crystal	case	method	remark	thermodynamic charge-state transition energy (+1/-1) measured from the valence band top of 4H-SiC [eV]
substitutional C on the Si site with added F near the SiO₂/4H-SiC{0001} interface	in the 4H-SiC, 5.8 Å away from interface 1 with SiO₂, Si face (0001)	TASK	one site in one model; the same calculation in HSE06 missed its lab check	1.51